[PBEsol ΔSCF on r2SCAN+rVV10 geometries] amorphous SiO2 with 4.1 OH per nm², Si atom (in C7H18NSi, which has no bond to the surface; bonded to N and 3 C) of reacted trimethyl(pyrrolidino)silane (turned into C7H18NSi (with H from the slab, with no bond to the surface)), coverage 0.69 per nm² (remark: not checked against measurements; one small patch, and a learned potential made the glass; the surface is metastable, as it has a lower form; other products may be lower): core-level Si 2p3/2 binding-energy shift (relative to Si bonded to N and 3 C in gaseous SiMe3(NC4H8)) = 1.28 eV